Calculations on SnGaLi (space group #186) with DFT-r2SCAN yield a theoretical density of 5.10 g/cm^3, an energy relative to competing phases of 39 meV atom⁻¹, a cohesive energy per atom of 2.83 eV/atom and a N(E$_F$) of 0.099 per eV per atom.
With DFT-PBE, we obtain for Mn$_2$Li$_{10}$O$_7$ (space group #2) a theoretical density of 2.67 g/cm^3, an energy relative to competing phases of 68 meV atom⁻¹ and a cohesive energy per atom of 4.13 eV/atom.
With DFT-PBE, we obtain for ReMnB4 (space group P-6m2) a theoretical density of 9.27 g/cm^3, an energy relative to competing phases of 18 meV atom⁻¹, a cohesive energy per atom of 6.51 eV/atom and a N(E$_F$) of 0.29 per eV per atom.
With r²SCAN+rVV10, we obtain for Bi$_2$OSe$_2$ (space group #14) a theoretical density of 8.36 g/cm^3, an energy relative to competing phases of 72 meV atom⁻¹ and a cohesive energy per atom of 3.37 eV/atom.
With r²SCAN+U, we obtain for Fe$_5$Cs$_4$O$_{10}$ (space group #5) a theoretical density of 4.53 g/cm^3 and an energy relative to competing phases of 77 meV atom⁻¹.
With r²SCAN+rVV10, we obtain for Bi$_2$AgMnLi$_3$ (space group #24) a theoretical density of 6.76 g/cm^3, an energy relative to competing phases of 66 meV atom⁻¹ and a cohesive energy per atom of 2.69 eV/atom.
With DFT-PBE, we obtain for NiSiP (space group #198) a theoretical density of 4.61 g/cm^3, an energy relative to competing phases of 213 meV atom⁻¹, a cohesive energy per atom of 4.45 eV/atom and a N(E$_F$) of 0.61 per eV per atom.
Calculations on Mn5As2Se2 (space group P3m1) with r²SCAN+rVV10 yield a theoretical density of 4.81 g/cm^3 and a cohesive energy per atom of 3.79 eV/atom.
Calculations on AlRb$_3$C$_8$Cl$_6$ (space group #1) with r²SCAN+rVV10 yield a theoretical density of 2.52 g/cm^3, an energy relative to competing phases of 24 meV atom⁻¹, a cohesive energy per atom of 5.39 eV/atom and a N(E$_F$) of 0.00 per eV per atom.
Calculations on CrK$_4$Se$_2$Cl$_3$ (space group #194) with r²SCAN+rVV10 yield a theoretical density of 2.96 g/cm^3, an energy relative to competing phases of 53 meV atom⁻¹ and a cohesive energy per atom of 3.45 eV/atom.
With DFT-PBE, we obtain for manganese(II) nitride (Mn$_3$N$_2$) (space group #139) a theoretical density of 6.55 g/cm^3, an energy relative to competing phases of 19 meV atom⁻¹, a cohesive energy per atom of 4.72 eV/atom and a N(E$_F$) of 0.58 per eV per atom.
With r²SCAN+rVV10, we obtain for ZrNiS$_2$ (space group #10) a theoretical density of 5.28 g/cm^3, a cohesive energy per atom of 5.63 eV/atom and a N(E$_F$) of 0.10 per eV per atom.
Calculations on neodymium orthoferrite (NdFeO$_3$) with r²SCAN+U yield a theoretical density of 6.90 g/cm^3 and an energy relative to competing phases of -38 meV atom⁻¹. Experiment gives it a density of 6.97 g/cm³ (orthorhombic perovskite, X-ray density).
With r²SCAN+rVV10, we obtain for InCsBr$_3$ (space group #164) a theoretical density of 3.87 g/cm^3, an energy relative to competing phases of 58 meV atom⁻¹ and a cohesive energy per atom of 2.95 eV/atom.
With DFT-r2SCAN, we obtain for Rh$_4$Mn$_3$Hf (space group #65) a theoretical density of 10.59 g/cm^3, an energy relative to competing phases of -23 meV atom⁻¹, a cohesive energy per atom of 5.39 eV/atom and a N(E$_F$) of 0.35 per eV per atom.
Calculations on K2FeIO6 (space group R-3m) with DFT-r2SCAN yield a theoretical density of 4.62 g/cm^3, an energy relative to competing phases of 50 meV atom⁻¹ and a cohesive energy per atom of 3.67 eV/atom.
Calculations on Rh$_4$BaO$_8$ (space group #12) with DFT-r2SCAN yield a theoretical density of 7.45 g/cm^3, an energy relative to competing phases of 10 meV atom⁻¹ and a cohesive energy per atom of 4.91 eV/atom.
Calculations on Sn (space group C2/m) with DFT-r2SCAN yield a theoretical density of 5.36 g/cm^3, a cohesive energy per atom of 3.19 eV/atom and a N(E$_F$) of 0.024 per eV per atom. In experiments on Sn (I41/amd), the cohesive energy is 3.12 eV per atom (sublimation energy). In experiments on Sn (white, tetragonal, I41/amd), the density is 7.31 g/cm³ (298 K).
With DFT-PBEsol, we obtain for LiLuPtIn (space group F-43m) a theoretical density of 11.31 g/cm^3 and a N(E$_F$) of 0.66 per eV per atom.
Calculations on OsFeBa$_2$O$_6$ (space group #164) with DFT-r2SCAN yield a theoretical density of 7.63 g/cm^3, an energy relative to competing phases of -41 meV atom⁻¹ and a cohesive energy per atom of 5.59 eV/atom.
Calculations on SnBaLi$_2$S$_4$ (space group #121) with DFT-r2SCAN yield a theoretical density of 3.45 g/cm^3 and a cohesive energy per atom of 3.99 eV/atom. Experiment gives it a density of 3.52 g/cm³ (tetragonal, calculated from X-ray cell).
With r²SCAN+U, we obtain for MnO2 (space group I41/amd) a theoretical density of 4.71 g/cm^3. In experiments on MnO2 (pyrolusite (beta, rutile type), P42/mnm), the density is 5 g/cm³ (approximate value).
With DFT-r2SCAN, we obtain for Bi$_2$PbTi$_3$ (space group #187) a theoretical density of 9.06 g/cm^3, a cohesive energy per atom of 3.78 eV/atom and a N(E$_F$) of 0.761 per eV per atom.
Calculations on HfIr$_2$Si (space group #225) (NSP calculation) with DFT-r2SCAN yield a theoretical density of 15.89 g/cm^3, a cohesive energy per atom of 6.87 eV/atom and a N(E$_F$) of 1.02 per eV per atom.